DFT (r2SCAN) run on Sr2Ti4O9F2 in C2/m finished: mean Sr on-site force constant = 93 N/m, mean Ti on-site force constant = 381 N/m, mean O on-site force constant = 214 N/m, mean F on-site force constant = 82 N/m
DFT (r2SCAN) run on Ni3Pt in I4/mmm finished: mean Ni on-site force constant = 141 N/m, mean Pt on-site force constant = 214 N/m